DFT results

orthorhombic SiAs2 in Pbam (anion: As) was studied in r²SCAN+rVV10, where its hydrolysis energy (forming AsH3) equals -1.41 eV per H₂O.
Within r²SCAN, ordered In0.25Al0.75As in P-43m (anion: As) is found to have a hydrolysis energy (forming AsH3) of -1.78 eV per H₂O.